Calculated properties

r2SCAN+rVV10 run on (101)-oriented alpha-cristobalite SiO₂ with a silanol number of 4.9 OH/nm2 (all single silanols), reaction Si-O-H* + SiCl4 → Si-O-SiCl3* + HCl (next cycle's ligand exchange; following O-H* + SiCl4 → O-SiCl3* + HCl and then O-SiCl3* + H2O → O-SiCl2(OH)* + HCl and then O-SiCl2(OH)* + H2O → O-SiCl(OH)2* + HCl and then O-SiCl(OH)2* + H2O → O-Si(OH)3* + HCl; the grafted Si is bonded to one O of the surface), simulation cell of area 1.63 nm² finished: highest occupied level of the slab relative to the vacuum level before the reaction = -7.95 eV, slab LUMO energy relative to vacuum before the reaction step = -1.39 eV, change in outward dipole moment per cell from the initial surface to the transition state = -0.87 e Å